With r2SCAN+U, we obtain for Tl₂PbNpI₈ (P2/m, monoclinic) a Np–I nearest-neighbor distance of 2.96 Å, a Pb–I nearest-neighbor distance of 3.20 Å and a Tl–I nearest-neighbor distance of 3.32 Å.

Calculations on ScHfPdCu (F-43m, cubic) with r²SCAN yield a Hf–Pd nearest-neighbor distance of 2.83 Å, a Sc–Cu nearest-neighbor distance of 2.83 Å and a Sc–Pd nearest-neighbor distance of 2.83 Å.

With r²SCAN, we obtain for Bi₂Pd₃O₈ (C2/m, monoclinic) a Pd–O nearest-neighbor distance of 1.99 Å and a Bi–O nearest-neighbor distance of 2.26 Å.

With r²SCAN, we obtain for Sn₃SbAs₄ (Cmmm, orthorhombic) a Sb–As nearest-neighbor distance of 2.88 Å and a Sn–As nearest-neighbor distance of 2.88 Å.

Calculations on V12IrGa3 (Pmmm) with r²SCAN yield a nearest-neighbour spacing d(V–V) of 2.28 Å, a V–Ir nearest-neighbor distance of 2.63 Å and a V–Ga nearest-neighbor distance of 2.64 Å.

Calculations on CsAu₂PS₄ (I222, orthorhombic) with r2SCAN+rVV10 yield a P–S nearest-neighbor distance of 2.07 Å, an Au–S nearest-neighbor distance of 2.32 Å and a Cs–S nearest-neighbor distance of 3.58 Å.

Calculations on C₇H₆S₅ (P-1, triclinic) with r2SCAN+rVV10 yield a C–H nearest-neighbor distance of 1.09 Å, a nearest-neighbour spacing d(C–C) of 1.35 Å and a C–S nearest-neighbor distance of 1.65 Å.

Calculations on Y₂Co₁₇H₃ (R-3m, rhombohedral) with r²SCAN yield a Co–H nearest-neighbor distance of 1.82 Å, a nearest-neighbour spacing d(Co–Co) of 2.31 Å and an Y–H nearest-neighbor distance of 2.41 Å.

Calculations on Ta₄C₂SbP (P-6m2, hexagonal) with r²SCAN yield a Ta–C nearest-neighbor distance of 2.19 Å, a Ta–P nearest-neighbor distance of 2.57 Å and a Ta–Sb nearest-neighbor distance of 2.90 Å.

Calculations on C₁₃H₁₃BrO₃S (P-1, triclinic) with r2SCAN+rVV10 yield a H–O nearest-neighbor distance of 1.02 Å, a C–H nearest-neighbor distance of 1.08 Å, a C–O nearest-neighbor distance of 1.23 Å, a nearest-neighbour spacing d(C–C) of 1.37 Å, a C–S nearest-neighbor distance of 1.74 Å and a C–Br nearest-neighbor distance of 1.91 Å.

With r2SCAN+rVV10, we obtain for C6H4Br2ClN (P21/c) a H–N nearest-neighbor distance of 1.01 Å, a C–H nearest-neighbor distance of 1.08 Å, a C–N nearest-neighbor distance of 1.37 Å, a nearest-neighbour spacing d(C–C) of 1.38 Å, a C–Cl nearest-neighbor distance of 1.74 Å and a C–Br nearest-neighbor distance of 1.90 Å.

With r2SCAN+rVV10, we obtain for Dy(NO₃)₃ (P2₁/c, monoclinic) a N–O nearest-neighbor distance of 1.22 Å and a Dy–O nearest-neighbor distance of 2.32 Å.

Calculations on C30H14CuF8O4 (P-1) with r2SCAN+rVV10 yield a H–C nearest-neighbor distance of 1.08 Å, a C–O nearest-neighbor distance of 1.27 Å, a C–F nearest-neighbor distance of 1.34 Å, a nearest-neighbour spacing d(C–C) of 1.38 Å and a Cu–O nearest-neighbor distance of 1.90 Å.

Calculations on Ca₆Br₅Cl₇ (Amm2, orthorhombic) with r2SCAN+rVV10 yield a Ca–Cl nearest-neighbor distance of 2.72 Å and a Ca–Br nearest-neighbor distance of 2.86 Å.

With r²SCAN, we obtain for CaCuSi (Imm2, orthorhombic) a Cu–Si nearest-neighbor distance of 2.46 Å, a Ca–Cu nearest-neighbor distance of 2.93 Å and a Ca–Si nearest-neighbor distance of 2.95 Å.

Calculations on BaYAuTe₃ (P2₁/m, monoclinic) with r2SCAN+rVV10 yield an Au–Te nearest-neighbor distance of 2.82 Å, an Y–Te nearest-neighbor distance of 3.02 Å and a Ba–Te nearest-neighbor distance of 3.47 Å.

Calculations on Y₂PuN₃ (C2/m, monoclinic) with r²SCAN yield a Pu–N nearest-neighbor distance of 2.44 Å and an Y–N nearest-neighbor distance of 2.44 Å.

With r²SCAN, we obtain for α-ThNi₂P₂ a Ni–P nearest-neighbor distance of 2.20 Å and a Th–P nearest-neighbor distance of 2.89 Å.

Calculations on Ac2AuP2O (C2/m) with r²SCAN yield a nearest-neighbour spacing d(P–P) of 2.24 Å, an Au–P nearest-neighbor distance of 2.44 Å and an Ac–O nearest-neighbor distance of 2.50 Å.

With r²SCAN, we obtain for Rb₂C₃O₃N₃H (Cmcm, orthorhombic) a N–H nearest-neighbor distance of 1.02 Å, a C–O nearest-neighbor distance of 1.26 Å, a C–N nearest-neighbor distance of 1.34 Å and a Rb–O nearest-neighbor distance of 2.94 Å.

Calculations on YbAgGa₂ (Pnma, orthorhombic) with r²SCAN yield a nearest-neighbour spacing d(Ga–Ga) of 2.60 Å, an Ag–Ga nearest-neighbor distance of 2.70 Å and an Yb–Ga nearest-neighbor distance of 2.99 Å.

Calculations on Zn₂CrF₆ (P2₁/c, monoclinic) with r2SCAN+U yield a Zn–F nearest-neighbor distance of 1.94 Å and a Cr–F nearest-neighbor distance of 1.98 Å.

With r²SCAN, we obtain for K₃TeO₃F₃ (R3, rhombohedral) a Te–O nearest-neighbor distance of 1.83 Å, a Te–F nearest-neighbor distance of 2.02 Å, a K–O nearest-neighbor distance of 2.59 Å and a K–F nearest-neighbor distance of 2.62 Å.

Calculations on Y₂RuSn₂ (Ibam, orthorhombic) with r²SCAN yield a Ru–Sn nearest-neighbor distance of 2.72 Å and an Y–Ru nearest-neighbor distance of 2.88 Å.

Calculations on KTl₂RhBr₆ (P2₁/c, monoclinic) with r2SCAN+rVV10 yield a Rh–Br nearest-neighbor distance of 2.49 Å, a K–Br nearest-neighbor distance of 3.16 Å and a Tl–Br nearest-neighbor distance of 3.24 Å.

With r²SCAN, we obtain for Ag₃GeS₄ (Pmn2₁, orthorhombic) a Ge–S nearest-neighbor distance of 2.23 Å and an Ag–S nearest-neighbor distance of 2.50 Å.

Calculations on URhGe₂ (Immm, orthorhombic) with r²SCAN yield a nearest-neighbour spacing d(Ge–Ge) of 2.44 Å, a Rh–Ge nearest-neighbor distance of 2.46 Å, a U–Ge nearest-neighbor distance of 2.97 Å and a U–Rh nearest-neighbor distance of 3.18 Å.

Calculations on Nb₁₀Ge₆S (P-31m, trigonal) with r²SCAN yield a Nb–S nearest-neighbor distance of 2.43 Å, a nearest-neighbour spacing d(Nb–Nb) of 2.67 Å and a Nb–Ge nearest-neighbor distance of 2.70 Å.

With r2SCAN+U, we obtain for double perovskite La₂CoMnO₆ (P2₁/c, monoclinic) a Mn–O nearest-neighbor distance of 1.91 Å, a Co–O nearest-neighbor distance of 2.05 Å and a La–O nearest-neighbor distance of 2.42 Å.

With r2SCAN+rVV10, we obtain for La3NTe3 (P21/c) a La–N nearest-neighbor distance of 2.32 Å and a La–Te nearest-neighbor distance of 3.14 Å.

Calculations on Sr4InSi3 (Pmm2) with r²SCAN yield a nearest-neighbour spacing d(Si–Si) of 2.56 Å, an In–Si nearest-neighbor distance of 2.70 Å, a Sr–Si nearest-neighbor distance of 3.28 Å and a Sr–In nearest-neighbor distance of 3.35 Å.

Calculations on L12 YAl₃ with r²SCAN yield an Y–Al nearest-neighbor distance of 3.00 Å.